compound & space group & functional & result \\
\hline
C9H6OS & Pc & r²SCAN+rVV10 & electrons per atom (filled shells, S 3p) 3.9; band centre from the valence band top (filled shells, S 3p) -3.00 eV \\
Ag2BaAs2 & I4/mmm & r²SCAN & electrons per atom (filled shells, As 4p) 4.2; band centre from the Fermi level (filled shells, As 4p) -3.33 eV \\